formula & space group & case & method & remark & result \\
\hline
triclinic CuWO₄ & - & Ta-on-W substitution (TaW), sublattice concentration 1/4 & PBEsol & not the ground state; doubtful: two programs disagree under PBEsol & total spin moment per cell 2.902 μB \\
Zr6IrTe2 & P31m & - & HSE06 & - & density of electronic states g(E) within roughly 0.4 eV on either side of the Fermi level 0.496 states/eV per atom \\
Al3 V2 & No. 83 & - & PBEsol & - & bulk modulus K 141 GPa \\
K3 Po2 Se2 Ta1 & No. 42 & W-on-Ta substitution (WTa), sublattice concentration 1/4 & r2SCAN+rVV10 & doubtful: it includes the strain energy of another functional's geometry & energy of substitution 2.31 eV \\
Cs2 Li2 S1 Se1 & No. 2 & - & HSE06 & - & mass density 2.893 g cm⁻³; mean nearest-neighbour (NN) spacing 2.672 Å; lattice parameter along the a axis 7.500 Å; lattice constant b 7.563 Å; lattice constant c 8.349 Å; average distance from Se to its 2 nearest neighbors 2.333 Å \\
Co1 Ni3 Pt2 & No. 8 & - & PBEsol & - & density of electronic states g(E) within roughly 0.2 eV on either side of the Fermi level 1.272 states/eV per atom; electron spin polarization in an energy window around EF -67.82 %; VRH shear modulus G 111.8 GPa; modulus of elasticity (Hill average) 291.0 GPa; maximum atom-resolved spin moment 1.903 μB; VRH Poisson's ratio 0.301 \\
Co1 Ni1 Pt2(112̄0) slab & No. 166 & t_film = 8.0 Å & HSE06 & - & density of electronic states g(E) within roughly 0.2 eV on either side of the Fermi level 0.287 states/eV per atom; electron spin polarization in an energy window around EF -41.46 %; maximum atom-resolved spin moment 2.445 μB \\
Ba1 F1 Ga1 O4 Sr2 & No. 140 & - & HSE06 & - & calculated widest band gap in the vicinity of the Fermi level 5.726 eV; calculated electronic gap between occupied and empty levels 5.726 eV \\
Ni1 Ru2 W1 & No. 123 & Co-on-Ni substitution (CoNi), sublattice concentration 1/8 & r2SCAN & - & lattice parameter along the a axis 3.810 Å; lattice constant c 3.660 Å; average bond length at the dopant site (12 nearest neighbors) 2.652 Å; change in cell volume per atom -0.083 % \\
CaMg2MnSe4 & Fmmm & Bi substituting for Se (next to 1 Ca, 4 Mg and 1 Mn), 1 in 16 & SCAN+rVV10 & doubtful: it includes the strain energy of another functional's geometry & energy of substitution 3.61 eV \\
Co1 Ni3 Pd3(112̄0) slab & No. 160 & t_film = 5.2 Å & MACE-MPA-0 (machine-learned potential) & - & E_surf 1.77 J/m^2 \\
BaInCrF6 & P3m1 & neutral In interstitial, 54-atom cell & r2SCAN+rVV10 & - & total spin moment per cell 19 μB; maximum atom-resolved spin moment 3.076 μB \\